- gas-phase reaction O2 → 2 O: a collision-limit estimate on PBE0-D3(BJ) with Lindemann falloff (remark: not checked against measurements) log10 of the upper limit to the rate constant in s⁻¹ at 300 °C in 100 Pa of N2 -39.3
- gas-phase reaction Mo(CH2CHCH2)Cp(CO)2 → MoCp(CO)2 + CH2CHCH2: a collision-limit estimate on PBE0-D3(BJ) with Lindemann falloff (remark: not checked against measurements; a ground state's spin is unsure) log10 of the upper limit to the rate constant in s⁻¹ at 300 °C in 100 Pa of N2 -9.5
- the gas-phase reaction cod → cyclo[CH2CH2CHCHCH2CHCHCH] + H, cod: 1,5-cyclooctadiene: a collision-limit estimate on r2SCAN-D4//PBE0-D3(BJ) with Lindemann falloff (remark: not checked against measurements) log10 of the upper limit to the rate constant in s⁻¹ at 300 °C in 100 Pa of N2 -12.4
- the gas-phase reaction Ru(dmbd)(CO)3 → Ru(dmbd)(CO)2 + CO, dmbd: 2,3-dimethylbutadiene: a collision-limit estimate on CCSD(T)//PBE0-D3(BJ) with Lindemann falloff (remark: not checked against measurements) log10 of the upper limit to the rate constant in s⁻¹ at 300 °C in 100 Pa of N2 3.4
- gas-phase reaction ZrF4 → ZrF3 + F: a collision-limit estimate on CCSD(T)//PBE0-D3(BJ) with Lindemann falloff (remark: not checked against measurements) log10 of the upper limit to the rate constant in s⁻¹ at 300 °C in 100 Pa of N2 -41.8
- the gas-phase reaction WOF → WO + F: a collision-limit estimate on r2SCAN-D4//PBE0-D3(BJ) with Lindemann falloff (remark: not checked against measurements; spin-orbit coupling is treated only roughly; a ground state's spin is unsure) log10 of the upper limit to the rate constant in s⁻¹ at 300 °C in 100 Pa of N2 -45.8
- gas-phase reaction CO → C + O: a collision-limit estimate on ωB97M-V//PBE0-D3(BJ) with Lindemann falloff (remark: not checked against measurements) log10 of the upper limit to the rate constant in s⁻¹ at 300 °C in 100 Pa of N2 -90.9
- gas-phase reaction TaCp(CO)4 → TaCp(CO)3 + CO: a collision-limit estimate on r2SCAN-D4//PBE0-D3(BJ) with Lindemann falloff (remark: not checked against measurements; a ground state's spin is unsure; the products need a change of spin) log10 of the upper limit to the rate constant in s⁻¹ at 300 °C in 100 Pa of N2 -2.2
- the gas-phase reaction HF → F + H: a collision-limit estimate on ωB97M-V//PBE0-D3(BJ) with Lindemann falloff (remark: not checked against measurements) log10 of the upper limit to the rate constant in s⁻¹ at 300 °C in 100 Pa of N2 -43.9
- gas-phase reaction Si(CH3)3(OC(CH3)(CHC(CH3)(O))) → Si(CH3)3(OC(CH2)(CHC(CH3)(O))) + H: a collision-limit estimate on ωB97M(2)//PBE0-D3(BJ) with Lindemann falloff (remark: not checked against measurements) log10 of the upper limit to the rate constant in s⁻¹ at 300 °C in 100 Pa of N2 -17.4
- gas-phase reaction BH2N(CH3)2 → BH2NCH3 + CH3: a collision-limit estimate on r2SCAN-D4//PBE0-D3(BJ) with Lindemann falloff (remark: not checked against measurements) log10 of the upper limit to the rate constant in s⁻¹ at 300 °C in 100 Pa of N2 -9.7
- gas-phase reaction CH3N(CH3)CHCH2 → CH3NCHCH2 + CH3: a collision-limit estimate on r2SCAN-D4//PBE0-D3(BJ) with Lindemann falloff (remark: not checked against measurements) log10 of the upper limit to the rate constant in s⁻¹ at 300 °C in 100 Pa of N2 -4.2